Compound	Space group	Functional	Calculated band-gap energy [eV]	experiment
Mo2Ga	P63/mmc	DFT-LDA	0.0	-
SiGe	P-3m1	r2SCAN meta-GGA	0.3	Si0.5Ge0.5 (alloy, amorphous): optical gap = 1.43 eV (film, hydrogenated a-Si,Ge:H, about 50 at.% Ge, magnetron sputtered, Tauc plot)